DFT results

rutile-phase TiO2, (101) film at -0.5% biaxial strain, space group P21/c, the ideal rutile cell's axes / DFT (LDA) (remark: the same calculation in r2SCAN+rVV10 missed its lab check; r2SCAN+rVV10 missed a lab check of how strain shifts anatase's soft mode; undoped rutile TiO2 comes out much too soft) / soft-mode frequency along a 130 cm-1 / soft-mode frequency along b 138 cm-1 / soft-mode frequency along c 130 cm-1 / soft-mode share of the ionic permittivity along a 0.48 / soft-mode share of the ionic permittivity along b 0.95 / soft-mode share of the ionic permittivity along c 0.60